CdGaAlSe4 (I-4)
functional: LDA
hole mass (harmonic mean over directions): 0.333 m_e
shear modulus (Hill average): 22.41 GPa
Young's modulus (Hill average): 56.92 GPa
elastic constant C11: 58.64 GPa
elastic constant C12: 26.73 GPa

AsSbSeTe2 (R3m)
functional: r²SCAN+D3(BJ)
remark: doubtful
hole mass (harmonic mean over directions): 0.370 m_e

W3MoO12 (Amm2), under uniaxial strain of -3% in the [100] direction
functional: PBEsol
remark: doubtful
hole mass (harmonic mean over directions): 1.586 m_e
energy relative to the unstrained cell: 8.815 meV/atom

Mg2SnGeO6 (R3), uniaxial ε_[11-20] = +2%, ε⊥ = 0
functional: PBE
remark: doubtful
hole mass (harmonic mean over directions): 1.971 m_e